PBEsol ΔSCF on r2SCAN+rVV10 geometries gives a surface Ru atom (bonded to 6 Al and 4 Ru, and to O of the adsorbate; 0.1 Å above the adsorbate-free surface's top heavy atom) beside intact adsorbed SiMe3(OH) on RuAl(110) (clean surface) (coverage 1.00 per nm²) (remark: its lab check passed, but had no case like this; its calibration, in a metal, may not carry over) a Ru 3d5/2 core-electron binding energy (CEBE) from E<sub>F</sub> on a scale anchored to one measured line of 278.80 eV. PBEsol ΔSCF on r2SCAN+rVV10 geometries gives a surface Ru atom (bonded to 9 Ru, and to N of the adsorbate; 1.2 Å below the adsorbate-free surface's top heavy atom) beside intact adsorbed N2O on O(2×2)/Ru(0001) surface with hcp-site O at 1/4 ML coverage (coverage 0.99 per nm²) (remark: at best metastable, as a reacted form is lower) a Ru 3d5/2 core-electron binding energy (CEBE) from E<sub>F</sub> on a scale anchored to one measured line of 279.79 eV and a ruthenium 3d5/2 core-electron binding energy shift (ΔCEBE) from the same level in the substrate of -0.21 eV.